Compound	Theory	Remark	Result
La₂Zr₂O₇(110) covered by BaB₂Se₆(001)	r²SCAN+rVV10	-	ideal work of separation 0.33 J/m²; minimum distance across the interface d_min 2.60 Å; interfacial dipole shift 0.96 eV
YF₃(010) covered by ZrN(100)	r²SCAN+rVV10	this method failed a lab check: work of separation	ideal work of separation 0.83 J/m²
Y₂GeO₅(201̄) covered by AlN(101̄0)	r²SCAN+rVV10	-	ideal work of separation 1.65 J/m²; minimum distance across the interface d_min 1.75 Å; interfacial dipole shift 0.26 eV
MoSe₂(0001) covered by ZnAl₂Te₄(100)	r²SCAN+rVV10	-	ideal work of separation 0.16 J/m²; minimum distance across the interface d_min 3.62 Å; interfacial dipole shift -0.09 eV